Simulation summary

Formula; Case; Functional; Remark; Estimated asymptotic outward kinetic energy of SiHBr2 for an initial recoil energy of 3.642 eV [eV]; Estimated asymptotic outward kinetic energy of SiHBr2 for an initial recoil energy of 3.845 eV [eV]; Estimated asymptotic outward kinetic energy of SiHBr2 for an initial recoil energy of 4.056 eV [eV]
pristine Si(100) in the p(2×2) buckled-dimer reconstruction after an uptake of 6.8 HBr nm⁻²; recoil ejection of SiHBr2 from the surface, center-of-mass impulse on SiHBr2 along the outward normal, with its Si atom 1.29 Å below the highest atom and 1 Si-Si bond to the substrate, cell area 1.18 nm², T = 0 K; r2SCAN molecular dynamics; not checked against measurements; 0.05; 0.14; 0.25